DFT results

Crystal; Case; Functional; Remark; Overall ΔE per removed atom [eV]
5-coordinate surface site on α-AlF₃(011̄2); reaction Al* + 3 F* + 2 HI(g) → Al vacancy + AlFI2(g) + 2 HF(g) at a top Al atom (originally bonded to 5 F), 1.92 nm² cell; HSE06-D3(BJ)//r2SCAN+rVV10; r2SCAN+rVV10 missed its lab check on which materials etch; 5.64
amorphous HfO₂ surface with an F coverage of 6.7 nm⁻²; reaction Hf* + 4 F* + 4 C2H6(g) → Hf vacancy + Hf(C2H5)4(g) + 4 HF(g) at a top Hf atom (originally bonded to 5 F and 1 O), 1.19 nm² cell; RPBE//r2SCAN+rVV10; "r2SCAN+rVV10 missed its lab check on which materials etch; one patch of a glass that a learned potential made; the surface is metastable, as it has a lower form"; 11.66
β-ZrF4(-111); reaction Zr* + 4 F* + 4 HCl(g) → Zr vacancy + ZrCl4(g) + 4 HF(g) at a top Zr atom (originally bonded to 6 F), 1.80 nm² cell; ωB97M-V//r2SCAN+rVV10; r2SCAN+rVV10 missed its lab check on which materials etch; 3.62
β-ZrF4(100); reaction Zr* + 4 F* + 2 HCl(g) → Zr vacancy + ZrF2Cl2(g) + 2 HF(g) at a top Zr atom (originally bonded to 6 F), 1.54 nm² cell; ωB97M-V//r2SCAN+rVV10; r2SCAN+rVV10 missed its lab check on which materials etch; 3.93
HfF4(100); reaction Hf* + 4 F* + 2 CH3COOH(g) → Hf vacancy + HfF2(CH3COO)2(g) + 2 HF(g) at a top Hf atom (originally bonded to 6 F), 1.52 nm² cell; RPBE//r2SCAN+rVV10; r2SCAN+rVV10 missed its lab check on which materials etch; 1.40
bare β-Ga2O3(010); reaction Ga* + 3 HCl(g) + pyridine(g) → Ga vacancy holding 3 H + GaCl3(py)(g) (py = pyridine) at a top Ga atom (originally bonded to 3 O), 1.37 nm² cell; ωB97M-V//r2SCAN+rVV10; "not checked against measurements; the surface is metastable, as it has a lower form"; -5.43
YF₃(010) surface; reaction Y* + 3 F* + 2 SiH4(g) → Y vacancy + YH2F(g) + 2 SiH3F(g) at a top Y atom (originally bonded to 8 F), 1.66 nm² cell; r2SCAN+rVV10; this method missed its lab check on which materials etch; 9.14
fluorinated anatase TiO2(101), with 10.3 F per nm²; reaction Ti* + 4 F* + 4 Hhfac(g) → Ti vacancy + Ti(hfac)4(g) + 4 HF(g) at a top Ti atom (originally bonded to 4 O and 2 F), 1.16 nm² cell; RPBE//r2SCAN+rVV10; r2SCAN+rVV10 missed its lab check on which materials etch; 3.87